## ZrGeSi2O8 in C2, -4.5% biaxial strain in the (100) plane
SevenNet-0 (machine-learned potential) results
ΔE vs. the undeformed cell: 5.845 meV per atom
mean in-plane normal stress in the tension-positive convention: -1.273 GPa

## In2GaAlSb4 in Fmm2, -0.75% biaxial strain in the (001) plane
MACE-MPA-0+D3(BJ) (machine-learned potential) results
ΔE vs. the undeformed cell: 0.609 meV per atom
mean in-plane normal stress in the tension-positive convention: -0.414 GPa

## monoclinic HfGe2Si3N8 in No. 6, +1.6% biaxial strain parallel to (100)
DFT (PBEsol) results
ΔE vs. the undeformed cell: 5.329 meV per atom
mean in-plane normal stress in the tension-positive convention: 4.283 GPa

## InI in Cmcm, -1.6% uniaxial strain along [010]
DFT (PBEsol) results
ΔE vs. the undeformed cell: 1.005 meV per atom
uniaxial stress (tension positive): -0.585 GPa

## fluorite-type cobalt disilicide, -1.6% biaxial strain parallel to (110)
PET-MAD-S 1.6 (machine-learned potential) results
ΔE vs. the undeformed cell: 6.290 meV per atom
mean in-plane normal stress in the tension-positive convention: -5.284 GPa

## trigonal Nb3W2Mo in No. 156, uniaxial strain ε = +0.8% along [11-20]
PET-OMat-S (machine-learned potential) results
ΔE vs. the undeformed cell: 0.501 meV per atom
uniaxial stress (tension positive): 1.176 GPa

## tetragonal BaSrTi2O6 (BST 50/50) in No. 123, +1.2% biaxial strain parallel to (110)
PET-OMat-S (machine-learned potential) results
ΔE vs. the undeformed cell: 3.458 meV per atom
mean in-plane normal stress in the tension-positive convention: 3.545 GPa

## hexagonal WMoS2Se2 in No. 187, -3% biaxial strain parallel to (0001)
GFN1-xTB (tight binding) results
ΔE vs. the undeformed cell: 21.09 meV per atom
mean in-plane normal stress in the tension-positive convention: -6.511 GPa

## SnPb2Si3Ge6 in P31m, -0.8% biaxial strain in the (0001) plane
MS2 results
ΔE vs. the undeformed cell: 1.513 meV per atom
mean in-plane normal stress in the tension-positive convention: -1.184 GPa

## NbMoAl10 in R-3, -1% uniaxial strain along [0001]
PET-OMat-S (machine-learned potential) results
ΔE vs. the undeformed cell: 0.890 meV per atom
uniaxial stress (tension positive): -1.712 GPa

## SnPt2Se6, two-dimensional (2D) nanosheet, isotropic in-plane strain of +1%
DFT (PBE) results
ΔE vs. the undeformed cell: 2.214 meV per atom
mean normal membrane stress (tension positive): 0.833 N/m

## rhombohedral Bi2Te2Se in No. 160, uniaxially strained by +1.6% along [1-100], zero transverse strain
PET-OMat-S+D3(BJ) (machine-learned potential) results
ΔE vs. the undeformed cell: 1.601 meV per atom
uniaxial stress (tension positive): 0.984 GPa